Computed values

rhombohedral CNH6F [R3m] / DD-PBE0 / theoretical bandgap energy 11.3 eV
cubic ZrIrCoAl [F-43m], +2.4% isotropic strain within the (001) plane / HISS / theoretical bandgap energy 0.0 eV